NaAg3Al2 (space group P6/mmm); r2SCAN; volume per atom 19.5 Å³/atom
TiPdSi (space group Pnma); r2SCAN; volume per atom 14.7 Å³/atom